First-principles data

Ni₄Au₅ (I4/mmm), lattice parameters set to Pd₄Au₅ values by r2SCAN => magnetic moment per atom 0.30 μB/atom
SrCrF6 (Fm-3m) by PBEsol => magnetic moment per atom 0.25 μB/atom
Ti2Co4CuRh (P4/mmm) by r2SCAN (remark: doubtful) => magnetic moment per atom 0.46 μB/atom
HfTiV₂Se₂Te₆ (P1) by rVV10 => magnetic moment per atom 0.23 μB/atom